Calculated properties

SrBaRhO4 (strontium barium rhodium oxide) [I4mm] (-2.4% (001) biaxial strain) was studied in PET-OMat-S (machine-learned potential), where its energy relative to the unstrained cell equals 13.45 meV/atom and its mean in-plane stress, positive in tension equals -6.493 GPa.
the Sc-Ta-Pd compound ScTaPd6 [P4/mmm] (under uniaxial strain of +4.5% in the [001] direction, other dimensions fixed) was studied in CHGNet 0.3.0 (machine-learned potential), where its energy relative to the unstrained cell equals 15.89 meV/atom and its uniaxial stress, positive in tension equals 6.623 GPa.
Within PBE, LiCaAlP2 (lithium calcium aluminum phosphide) [Pmmm] (-2.25% (001) biaxial strain) (remark: doubtful) is found to have an energy relative to the unstrained cell of 0.884 meV/atom.
Cu2ZnSnS4 (copper zinc tin sulfide) [I-4] (+0.8% (001) biaxial strain) was studied in PET-OMat-S (machine-learned potential), where its energy relative to the unstrained cell equals 0.618 meV/atom and its mean in-plane stress, positive in tension equals 0.604 GPa.